{"compound": "cubic Ge₅SiN₈", "space_group": "F4̄3m, No. 216", "system": "Ga replacing Ge (4-fold site), site fraction 1/10", "method": "PBE+D3", "net μ_spin per cell [Bohr magnetons]": 0.972, "largest local spin magnetic moment μ_spin [Bohr magnetons]": 0.121}
{"compound": "hexagonal Y₂Sc₂Si₃", "space_group": "P6̄m2, No. 187", "system": "neutral native Si interstitial, 28-atom host supercell, chemical potentials taken from the elemental phases", "method": "r2SCAN", "remark": "doubtful: it includes the strain energy of another functional's geometry", "ΔE_f [eV]": -0.47}
{"compound": "hexagonal FeNbSe₄", "space_group": "P6̄m2, No. 187", "system": "neutral Nb-on-Fe antisite, 24-atom host supercell", "method": "rev-vdW-DF2", "density of electronic states g(E) within roughly 0.4 eV on either side of the Fermi level [states/eV per atom]": 0.608, "spin polarization around the Fermi energy [%]": -1.74, "net μ_spin per cell [Bohr magnetons]": 2.99, "largest local spin magnetic moment μ_spin [Bohr magnetons]": 1.244}
{"compound": "alpha-cristobalite germanium dioxide (001) surface", "system": "7.3 Å thick layer", "method": "revPBE", "VBM depth below vacuum [eV]": 7.70}